First-principles data

Compound & System & Theory & Net spin on the atom (in its Voronoi cell) [electrons] \\
\hline
monoclinic HfO2 & strontium–tantalum defect pair (Sr_Hf–Ta_Hf), charge 0, spin 1/2, about C1 symmetry, nucleus: Sr with 7 O at 2.32 to 2.47 Å, part of the defect, 2.37 Å from the atom with the most spin & PBEsol on HSE06 geometries & 0.018 \\
4H-SiC & substitutional vanadium on the silicon site adjacent to hydrogen in an interstitial position, 4H polytype, charge -2, spin 1, on the quasi-cubic site of Si, about Cs symmetry, nucleus: Si with 4 C at 1.82 to 1.91 Å, 3.08 Å from the atom with the most spin, mean of 2 alike & r2SCAN on HSE06 geometries & 0.006 \\